DFT results

[HSE06 hybrid DFT] gallium-doped wurtzite AlN (50% of cation sites), zero external stress, random alloy modelled by one Al₂₄Ga₂₄N₄₈ SQS: static k value perpendicular to the c-axis at fixed strain = 8.48, static dielectric constant along c at fixed strain = 9.62
[r²SCAN + Boltzmann transport with a constant mean free path] YNi12B6 [R-3m], r2SCAN structure (remark: this method missed its lab check; the bands' parts of the mean Hall coefficient nearly cancel, so unequal scattering could change even its sign): weak-field ordinary Hall coefficient at 295 K with the magnetic field along the a axis = -1.07 ×10⁻¹⁰ m³/C, low-field ordinary RH (295 K, H ∥ c) = 1.28 ×10⁻¹⁰ m³/C, ordinary ⟨RH⟩ (295 K, B → 0, orientation average) = -0.284 ×10⁻¹⁰ m³/C